Calculated properties

We ran r²SCAN on Rb2LiBi (space group Cmcm) (remark: without LO-TO splitting) and found that its highest Γ-point phonon frequency is 412 cm⁻¹. We ran r²SCAN on CaMg2P2 (space group P-3m1) and found that its frequency of the lowest Γ-point optical mode (negative values denote imaginary frequencies) is 169.1 cm⁻¹, its Tr(κ<sub>L</sub>)/3 at 300 K is 8.708 W/m-K, its phonon thermal conductivity κ<sub>ph</sub> in the plane normal to c at 300 K is 9.097 W/m-K, its c-axis lattice thermal conductivity at 300 K is 7.930 W/m-K and its mean phonon thermal conductivity κ<sub>ph</sub> at 300 K, excluding phonon-isotope scattering is 8.963 W/m-K. We ran BEEF-vdW on Cu<sub>2</sub>CoBr<sub>4</sub> (space group I-42m, no. 121) (remark: doubtful) and found that its conduction-band effective mass is 3.64 mₑ. We ran PET-OMat-S (machine-learned potential) on BaAl2Se4 (space group Cccm) and found that its E<sub>f</sub> is -1.31 eV/atom. When Ba<sub>2</sub>In<sub>2</sub>O<sub>5</sub> (space group P4/mmm, no. 123) is calculated with r²SCAN, the frequency of the lowest Γ-point optical mode (negative values denote imaginary frequencies) is 61.56 cm⁻¹. When Sc<sub>2</sub>AgAl (space group Cmcm, no. 63) is calculated with HSE, the calculated band gap E<sub>g</sub> is 0.00 eV. We ran PET-OMat-S (machine-learned potential) on LaPt<sub>4</sub>Al<sub>3</sub> (space group R-3m, no. 166) and found that its isotropic shear modulus μ (Hill approximation) is 51.68 GPa, its Hill-averaged Young's modulus is 136.8 GPa, its second-order elastic constant C<sub>11</sub> is 220.5 GPa, its second-order elastic constant C<sub>12</sub> is 113.4 GPa, its second-order elastic constant C<sub>13</sub> is 85.73 GPa and its second-order elastic constant C<sub>33</sub> is 169.4 GPa. We ran GGA-PBEsol on orthorhombic Zn3SSeTe (space group Imm2) (remark: doubtful) and found that its average high-frequency dielectric constant is 7.681, its Tr(κ<sub>L</sub>)/3 at 300 K is 11.30 W/m-K, its mean phonon thermal conductivity κ<sub>ph</sub> at 300 K, excluding phonon-isotope scattering is 11.76 W/m-K and its orientationally averaged refractive index in the long-wavelength limit is 2.772.